Calculated properties

Within r²SCAN, InRuCo<sub>2</sub>C (P4/mmm, #123) is found to have a mean interband ε2 from 800 to 2500 nm of 25.
Within r²SCAN, PdRhTa (Cmcm, #63) is found to have a mean interband ε2 from 800 to 2500 nm of 25.
Within r²SCAN, Ga<sub>2</sub>Rh<sub>2</sub>Ge (P-3m1, #164) is found to have a mean interband ε2 from 800 to 2500 nm of 13.
Within r²SCAN, BaAu11Ge (C2/m) is found to have a mean interband ε2 from 800 to 2500 nm of 53.